First-principles data

Co2Pt4CuAl (space group Cm), (010) surface, 4.1 Å film by PBEsol => total magnetic moment per atom 0.6 μB/atom
ordered Cd0.75Hg0.25Te (space group P3m1, trigonal) by HSE06 => calculated E_g 0.9 eV; vs measured: Cd0.75Hg0.25Te (alloy, F-43m): optical gap = 1.15 eV (film, electrodeposited as x = 0.72, annealed at 300 C with Hg loss, optical absorption)
PtNi2Ga (space group I-4m2, tetragonal), (1 0 0) facet, 7.5 Å film by r2SCAN => electron work function 4.9 eV
MgRh2Si (space group P4/mmm), neutral Rh-on-Mg antisite, 32-atom cell, from the pure elements by HSE06 (remark: doubtful: it includes the strain energy of another functional's geometry) => E_form 1.0 eV
La3RhPt2Sn3 (space group P31m, trigonal) by r2SCAN+SOC => density of states within about 0.4 eV of the Fermi energy 0.383 states/eV per atom
ordered Hf0.5Zr0.5Sb0.5As0.5 (space group P-3m1, trigonal), (11-20) facet, 9.7 Å film by PBEsol => electron work function 4.0 eV
ordered TaMo0.5W0.5Ir3Co3 (space group Imm2, orthorhombic) by PBEsol => K_0 324 GPa
Ba2SnGe (space group Amm2), (010) surface, 7.7 Å film by r2SCAN => density of states within about 0.2 eV of the Fermi energy 0.905 states/eV per atom
2H-stannic sulfide, As_Sn, 1 in 9 by LDA (remark: doubtful: it includes the strain energy of another functional's geometry) => substitutional energy 1.6 eV
Li4BaBi2 (space group R-3m), (10-11) surface, 12.4 Å film by PBEsol => calculated E_g (direct) 0.858 eV
In2Ga4P5As (space group P3m1) by PBEsol => K_0 75 GPa
MgTiAuAg (space group F-43m, cubic) by EAM (force field) => cell volume per atom 18 A^3/atom
Pd3Ag2Sn (space group Cmmm), (010) surface, 12.3 Å film by vdW-DF => electron work function 4.3 eV
TaCoCuAl (space group F-43m, cubic) by HSE06 => calculated E_g (direct) 1.228 eV
PtCu3 (space group I4/mmm, tetragonal), (1 0 0) facet, 7.4 Å film by r2SCAN => average nearest-neighbor distance 2.547 Å, separation of the film's two opposite outermost atomic planes 5.585 Å, shortest interatomic distance 2.542 Å
MgZr3C2 (space group P6_3/mmc, hexagonal) by LDA => density of states within about 0.4 eV of the Fermi energy 0.578 states/eV per atom